DFT results

HoRh intermetallic (space group Pm-3m), (100)-oriented surface, outermost layer a half-occupied layer of Ho, subsurface Rh by r2SCAN -> directionally averaged tensile surface stress 3.6 N/m